[r2SCAN ΔSCF on HSE06 geometries] amorphous HfO2 on amorphous SiO2, Hf atom (bonded to 6 O at 1.92 to 2.58 Å; 2.2 Å from the defect's centre; 4.7 Å into the amorphous HfO2 from the interface) at an O vacancy (charge +2; 5.5 Å into the amorphous HfO2 from the interface) in a stack (remark: atoms' shifts narrowly missed their lab check; one small model of the interface; the frozen core made Hf's shifts 21% too large in test molecules): Hf 4f binding energy shift with respect to the same atom without the defect = 0.61 eV
[HSE06 ΔSCF] orthorhombic Hf0.5Zr0.5O2(100) on amorphous SiO2, Hf atom (bonded to 7 O at 1.94 to 2.31 Å; 3.8 Å from the defect's centre; 1.4 Å into the orthorhombic Hf0.5Zr0.5O2 from the interface) at interstitial H (charge +1; 1.4 Å into the amorphous SiO2 from the interface) in a stack (remark: atoms' shifts narrowly missed their lab check; one small model of the interface; the alloy is an ordered stand-in; the frozen core made Hf's shifts 21% too large in test molecules): Hf 4f binding energy shift with respect to the same atom without the defect = 0.20 eV